Simulation summary

formula; case; functional; remark; result
unsupported (100) nanosheet comprising 6 cationic layers of antipolar Pbca-Hf0.5Zr0.5O2; Miller indices referred to a 10.0 × 5.2 × 5.1 Å cell, alternating Hf and Zr planes, 1 HCl adsorbed per 27 Å² cell on each surface; PBEsol on r2SCAN+rVV10 geometries; "not checked against measurements; the bare film is only metastable"; E_ads per HCl on the clean slab (negative if exothermic) -1.929 eV
free-standing (010) slab of nonpolar orthorhombic (Pbcn) ZrO2 with 6 cation layers; hkl in the 5.0 × 5.6 × 5.2 Å cell setting, 2 H2O/26 Å² adsorbed on each face; PBEsol on r2SCAN+rVV10 geometries; "the same calculation in r2SCAN+rVV10 missed its lab check; the Pbcn crystal isn't quite a minimum; the bare film is only metastable; it may have no barrier to the lower form; only metastable"; E_ads per H2O on the clean slab (negative if exothermic) -2.071 eV
free-standing (010) slab of polar orthorhombic (Pca21) HfO2 with 6 cation layers; substitutions of 2 N for 3 O on both sides, 1 per 26 Å² cell on each, polar c-axis; PBEsol on r2SCAN+rVV10 geometries; "not checked against measurements; the bare film is only metastable"; oxygen-to-nitrogen exchange reaction energy of the bare film with NH3, evolving H2O, per 3 O replaced by 2 N (negative when favoured) 4.612 eV
unsupported w-AlN(0001) film (P6_3mc, 6 cation layers); NH2⁻/H⁺ adsorbed on the positive/negative polar surface, 4 of each per 2×2 supercell of area 33 Å²; PBEsol on r2SCAN+rVV10 geometries; "not checked against measurements; unsure, as the film's gap is nearly or fully closed in r2SCAN+rVV10; includes the effect of the field from its faces' net charge; the bare film is only metastable"; total-energy change per pair of compensating surface charges, relative to the bare film, with NH3 consumed (negative if favored) -2.872 eV